Calculated properties

Compound; Symmetry; Method; Result
tetragonal LaIr2Sb2; P4/nmm, No. 129; r²SCAN; "electric field gradient Vzz at La 1.97 ×10²¹ V/m²; asymmetry parameter of the electric field gradient at La 0.00; La quadrupolar coupling constant CQ (absolute value) 9.82 MHz; highest zero-field quadrupole resonance frequency of the La nuclei 2.10 MHz"
monoclinic Sc2NiGa3; Cm, No. 8; r²SCAN; "electric field gradient Vzz at Ni -2.17 ×10²¹ V/m²; asymmetry parameter of the electric field gradient at Ni 0.80; Ni quadrupolar coupling constant CQ (absolute value) 8.51 MHz; highest zero-field quadrupole resonance frequency of the Ni nuclei 4.68 MHz"
tetragonal Sc5HfAl4; P4/mmm, No. 123; r²SCAN; "electric field gradient Vzz at Hf 11.5 ×10²¹ V/m²; asymmetry parameter of the electric field gradient at Hf 0.00; Hf quadrupolar coupling constant CQ (absolute value) 941 MHz; highest zero-field quadrupole resonance frequency of the Hf nuclei 202 MHz"
KTlAgI3; P21/m; r2SCAN+rVV10; "electric field gradient Vzz at Ag 0.87 ×10²¹ V/m²; asymmetry parameter of the electric field gradient at Ag 0.92"
tetragonal Ba2CaAg3Bi4; P-4m2, No. 115; r2SCAN+rVV10; "electric field gradient Vzz at Ba 3.04 ×10²¹ V/m²; asymmetry parameter of the electric field gradient at Ba 0.45; Ba quadrupolar coupling constant CQ (absolute value) 17.4 MHz; highest zero-field quadrupole resonance frequency of the Ba nuclei 8.97 MHz; electric field gradient Vzz at Ca -0.60 ×10²¹ V/m²; asymmetry parameter of the electric field gradient at Ca 0.00"
CaIrO3-type MgSiO3; -; r²SCAN; "electric field gradient Vzz at Mg 0.99 ×10²¹ V/m²; asymmetry parameter of the electric field gradient at Mg 0.47; Mg quadrupolar coupling constant CQ (absolute value) 4.78 MHz; highest zero-field quadrupole resonance frequency of the Mg nuclei 1.38 MHz; electric field gradient Vzz at Si 0.80 ×10²¹ V/m²; asymmetry parameter of the electric field gradient at Si 0.09"
monoclinic Hf3Zr2Ge4; P2_1/c, No. 14; r²SCAN; "electric field gradient Vzz at Zr 3.54 ×10²¹ V/m²; asymmetry parameter of the electric field gradient at Zr 0.32; Zr quadrupolar coupling constant CQ (absolute value) 15.1 MHz; highest zero-field quadrupole resonance frequency of the Zr nuclei 4.44 MHz"
tetragonal YMgRh4Ga2; P4/mmm, No. 123; r²SCAN; "electric field gradient Vzz at Rh -1.96 ×10²¹ V/m²; asymmetry parameter of the electric field gradient at Rh 0.01"